Simulation summary

formula & case & method & remark & Cl 2p3/2 CLS relative to Cl bonded to Al in gas-phase dimethylaluminium chloride [eV] \\
\hline
hydroxylated α-Al2O3(0001), with 15.3 bridging OH per nm² & Cl atom (in CH3AlClO3; bonded to Al; accepting an H bond from O) of the adsorbed product of the step O-AlMeCl* + O3 → O-AlCl(OOOMe)* (earlier: AlMe2Cl monomer binds at O-H and loses Me as CH4), coverage 0.73 per nm² & PBEsol ΔSCF on r2SCAN+rVV10 geometries & not checked against measurements; the product may have lower forms & -2.86 \\